DFT results

ZrFeSn in P-62m / r2SCAN with spin–orbit coupling / orbital moments (spins along c, Zr) -0.005 μB / orbital moments (spins along b, Zr) -0.008 μB
Mn2Fe3Ga3 in Pmmm / r2SCAN with spin–orbit coupling / orbital moments (spins along a, Mn) 0.016 μB / orbital moments (spins along b, Mn) 0.018 μB
Y2TiZnAs2O2 in P-4m2 / r2SCAN with spin–orbit coupling / orbital moments (spins along c, Ti) -0.017 μB / orbital moments (spins along b, Ti) -0.012 μB
Fe2Co3Ir2 in C2/m / r2SCAN with spin–orbit coupling / orbital moments (spins along [−0.16 0 1], Fe) 0.079 μB / orbital moments (spins along [−0.16 0 1], Ir) 0.009 μB / orbital moments (spins along b, Fe) 0.078 μB / orbital moments (spins along b, Ir) 0.026 μB
Ti2Co3In in P4/mmm / r2SCAN with spin–orbit coupling / orbital moments (spins along c, Ti) 0.001 μB / orbital moments (spins along a, Ti) -0.002 μB
ZrFeRhSi2 in I-4m2 / r2SCAN with spin–orbit coupling / orbital moments (spins along [1 0 0.03], Zr) -0.006 μB / orbital moments (spins along [1 0 0.03], Fe) 0.061 μB
HfZr3Co2 in Fmm2 / r2SCAN with spin–orbit coupling / orbital moments (spins along b, Co) 0.037 μB
Mn4CuZnC2 in P-6m2 / r2SCAN with spin–orbit coupling / orbital moments (spins along c, Zn) -0.002 μB / orbital moments (spins along a, Zn) -0.002 μB